First-principles data

r2SCAN predicts that Pd4PtSn in Cmmm has a resistivity times mean free path along worst axis of 23.5 ×10⁻¹⁶ Ω m².
r2SCAN gives PrMgPt in P-62m a resistivity times mean free path along worst axis of 22.7 ×10⁻¹⁶ Ω m².
r2SCAN gives Sr2Pd6InSb in C2/m a resistivity times mean free path along worst axis of 31.1 ×10⁻¹⁶ Ω m².
r2SCAN gives Ca2Pd3ZnAs4 in P-4m2 a resistivity times mean free path along worst axis of 32.0 ×10⁻¹⁶ Ω m².